compound, system, method, remark, "O 1s chemical shift in binding energy, referenced to the average of all O sites in the defect-free film [eV]"
amorphous InGaZnO_x (In/Ga/Zn molar ratio 4/2/3), "O atom (neighbours Ga at 1.86 Å (which has 4 O), Ga at 1.90 Å (4 O), In at 2.18 Å (5 O); 2.46 Å from the defect) at an O vacancy (charge 0; the missing O was bonded to 3 In; nearest metals In at 1.6 Å, In at 2.0 Å, In at 2.2 Å, Ga at 3.0 Å and Zn at 3.2 Å)", LAK ΔSCF on r²SCAN geometries, not checked against measurements; a learned potential made the glass, 0.36